formula, method, remark, "defect segregation energy, E_seg, from the NiAl bulk to the boundary (negative for attraction) [eV]"
migration of the complex of substitutional Pd and a vacancy on Ni sites along the Σ3 (112) symmetric tilt grain boundary about [1-10] in CsCl-structured NiAl, RPBE, not checked against measurements, -0.24